Computed values

DFT (LDA) gives AsLa2PZn2 in C2/m (remark: doubtful: it includes the strain energy of another functional's geometry) an enthalpy of mixing ΔH_mix from the P63/mmc end members LaZnAs and LaZnP of 3.276 meV per atom.